DFT results

We ran hybrid DFT (HSE06) on the O-Al pair (O_{i}–Al_{La}) in hexagonal La2O3 (ground-state structure at each charge state q) (remark: the supercell may bias an open shell's anisotropy; not checked against measurements) and found that its lowest eigenvalue of the elastic dipole tensor in charge state +1, with the Fermi level at the VBM (positive for lattice expansion) is -8.9 eV, its intermediate principal double-force moment of the defect (elastic dipole, positive = expansive), charge +1, Fermi level at the top of the valence band is -1.8 eV and its largest elastic dipole eigenvalue at charge +1, Fermi energy at the valence-band maximum (positive if the lattice expands) is 7.7 eV.

When O diffusion along the Σ13 (31-40)[0001] symmetric tilt grain boundary in hcp Ru is calculated with DFT (PBEsol) (remark: the same calculation in r2SCAN missed its lab check), the segregation energy relative to the most stable site in bulk Ru (negative = favourable) is -1.99 eV.

We ran RPBE//rev-vdW-DF2 on the dissociation of adsorbed Al(N(CH3)2)(Me-amd) into Al(N(CH3)2)* and Me-amd* on Al/Ir-terminated IrAl(110) (Me-amd: N,N'-dimethylacetamidinate) (remark: DFT didn't follow the whole path) and found that its energy barrier for the surface reaction from the adsorbed initial state is 1.09 eV.

When one added water molecule (whole or as two hydroxyls) in amorphous In-Ga-Zn oxide (In:Ga:Zn = 2:1:1) (at a site beside a void where it rests at charge 0 as two hydroxyls, with O bonded to Zn at 2.07 Å, In at 2.16 Å, In at 2.55 Å, and O bonded to Zn at 1.99 Å, In at 2.10 Å, Fermi level at the conduction band minimum, against water vapour) is calculated with HISS (remark: a learned potential made the glass; not checked against measurements, and a related check on crystals missed; without dispersion; one site in one model; includes a lasting rearrangement of the glass), the energy required to form the defect in charge state 0 is -1.22 eV.